DFT results

Calculations on In2Mg2S5 [R3m] with r2SCAN+rVV10 yield a calculated smallest direct band-gap energy Eg,dir of 1.56 eV. Calculations on MgAl2H8 [P-3m1] with HSE06 hybrid DFT yield a calculated smallest direct band-gap energy Eg,dir of 6.17 eV and a calculated band gap with SOC of 5.75 eV. Calculations on MnAl2WO8 [Cmmm] with HSE06 hybrid DFT yield a calculated smallest direct band-gap energy Eg,dir of 2.32 eV and a calculated band gap with SOC of 2.32 eV. Calculations on C14H16N2O2S4 [P21/c] with HSE06 hybrid DFT yield a calculated smallest direct band-gap energy Eg,dir of 2.80 eV and a calculated band gap with SOC of 2.76 eV. Calculations on Ag2Cl8PbZr [P-1] with HSE06 hybrid DFT yield a calculated smallest direct band-gap energy Eg,dir of 3.16 eV, a calculated band gap with SOC of 3.02 eV and a calculated lowest direct bandgap including spin-orbit interaction of 3.02 eV. With HSE06 hybrid DFT, we obtain for Ag2Cu2NpS4 [C2/m] a calculated smallest direct band-gap energy Eg,dir of 1.49 eV. Calculations on lanthanum cuprate [Cmce] with HSE06 hybrid DFT yield a calculated smallest direct band-gap energy Eg,dir of 3.48 eV. With HSE06 hybrid DFT, we obtain for Cs2Ge2O6Zn [C2221] a calculated smallest direct band-gap energy Eg,dir of 4.91 eV and a calculated band gap with SOC of 4.91 eV.